HSE12s run on PrHI2 [P63/mmc] (remark: doubtful) finished: calculated band gap = 3.0 eV
MS2 run on Sr2Cu2CdO2S2 [I4/mmm], on the lattice of Sr2Cu2ZnO2S2 finished: density of states within about 0.2 eV of the Fermi level = 0.037 states/eV per atom
DD-RSH-CAM run on ZnSe [P3m1], constrained to the ZnS lattice finished: calculated smallest direct gap = 3.815 eV [measured: unstrained ZnSe (F-43m): band gap 2.7 eV (bulk)]
DFT-PBEsol run on LuScCS [R3m] (remark: doubtful) finished: resistivity at 300 K = 42 μΩ cm